Computed values

TiBaO3 (No. 25), C-on-O substitution (site 1 of 3), 8.33% C-doped, under +1.5% (100) epitaxial strain by GGA-PBEsol → net spin moment of the cell 2 μB, largest spin moment on one atom 0.690 μB
alpha-Si3N4, neutral vacant N site (site 1 of 4), supercell of 28 atoms by GGA-PBE → net spin moment of the cell 0.999 μB, largest spin moment on one atom 0.204 μB
CdLi3Na3Br8 (No. 12), neutral vacant Li site (site 2 of 2), supercell of 30 atoms by PW91 → net spin moment of the cell 0.943 μB, largest spin moment on one atom 0.079 μB
ordered PbZr0.5Ti0.5O3 (No. 25), N-on-O substitution (next to 2 Ti), substitution level 1/24 by GGA-PBEsol → net spin moment of the cell 1 μB, largest spin moment on one atom 0.506 μB
SnHfO4 (No. 65), neutral vacant Sn site, supercell of 24 atoms by GGA-PBEsol → net spin moment of the cell 3.994 μB, largest spin moment on one atom 0.612 μB
ordered AlAs0.5Sb0.5 (No. 156), neutral vacant Sb site, supercell of 36 atoms by revPBE (remark: doubtful) → net spin moment of the cell 0.313 μB, largest spin moment on one atom 0.019 μB
Ni2SiO4 spinel, Sb-on-Si substitution, substitution level 1/4 by MS2 → net spin moment of the cell 15.04 μB, largest spin moment on one atom 1.657 μB
ordered Sc0.75Al0.25N (No. 139), neutral vacant Al site, supercell of 32 atoms by GGA-PBE (remark: doubtful: the moment doesn't fit the electron count, so bands are partly filled on this k-mesh) → net spin moment of the cell 1.296 μB, largest spin moment on one atom 0.148 μB
MgCdCl4, neutral Cl vacancy (next to 1 Cd and 2 Mg) in a sheet, 24-atom cell by GGA-PBEsol → net spin moment of the cell 1 μB, largest spin moment on one atom 0.245 μB
BN (No. 36), O-on-N substitution, (11-20)-oriented, in-plane biaxial strain of +1.6%, 1 of 16 sites doped by TPSS → net spin moment of the cell 1 μB, largest spin moment on one atom 0.398 μB
Cu7NaO4 (No. 12), Cl-on-O substitution (4-fold site), substitution level 1/8 by DFT-LDA (remark: doubtful) → net spin moment of the cell 0.000 μB, largest spin moment on one atom 0.000 μB
In3GaTeSe3 (P3m1), Si substituting for Ga, 1 in 4 by PBE+D3(BJ) (remark: doubtful) → net spin moment of the cell 0.333 μB, largest spin moment on one atom 0.029 μB
MoWSe4 (P-3m1), Sb substituting for Mo, 16.7% Sb by optB86b-vdW (remark: doubtful) → net spin moment of the cell 0.359 μB, largest spin moment on one atom 0.131 μB
VNbLu2O8 (No. 82), neutral Li at an interstitial site, supercell of 24 atoms by RPBE → net spin moment of the cell 1 μB, largest spin moment on one atom 0.494 μB
Ga2NAs (No. 115), neutral antisite Ga on the As sublattice, supercell of 32 atoms by WC (remark: doubtful: the moment doesn't fit the electron count, so bands are partly filled on this k-mesh) → net spin moment of the cell 0.728 μB, largest spin moment on one atom 0.076 μB
ordered In0.4Ga0.2Al0.4P (No. 119), neutral P self-interstitial, supercell of 30 atoms by GGA-PBEsol (remark: doubtful: the moment doesn't fit the electron count, so bands are partly filled on this k-mesh) → net spin moment of the cell 0.502 μB, largest spin moment on one atom 0.071 μB
CdMn3Se4 (P3m1), Bi substituting for Se (site 4 of 4), under +2.4% of biaxial strain in the (0001) plane, 25% Bi by PW91 → net spin moment of the cell 14 μB, largest spin moment on one atom 4.637 μB
ordered Sn0.75Ge0.25O2 (No. 71), neutral vacant Sn site (site 1 of 2), supercell of 24 atoms by PBE+D3 → net spin moment of the cell 4 μB, largest spin moment on one atom 0.622 μB
ordered In0.5GaAl0.5O3 (No. 146), Ti-on-In substitution, substitution level 1/4 by DFT-LDA (remark: doubtful) → net spin moment of the cell 0.925 μB
ordered MgGe0.5Si0.5O3 (No. 146), neutral vacant Mg site (site 1 of 2), supercell of 40 atoms by GGA-PBEsol → net spin moment of the cell 2 μB, largest spin moment on one atom 0.175 μB
SnPbLa2O6 (No. 148), In-on-Pb substitution, substitution level 1/4 by GGA-PBE → net spin moment of the cell 1 μB, largest spin moment on one atom 0.194 μB
In7PAs6 (R3), Pb substituting for In (site 1 of 3), 1 in 14 by r²SCAN (remark: doubtful) → net spin moment of the cell 0.334 μB, largest spin moment on one atom 0.040 μB